At the DFT (r2SCAN) level, a substitutional Pb impurity at the Nb site in Z-phase NbCrN (substituted fraction x = 1/8) shows a substitution energy of 6.80 eV. At the DFT (r2SCAN) level, a substitutional Bi impurity at the Se site in Ag2 Ga1 In1 Se2 Te2 (C2, monoclinic) (substituted fraction x = 1/8) shows a lattice constant a of 8.919 Å, a lattice constant b of 11.99 Å, a lattice constant c of 6.247 Å, a mean distance from the doped site to its 4 nearest neighbours of 2.834 Å and a change in volume per atom of 1.593 %.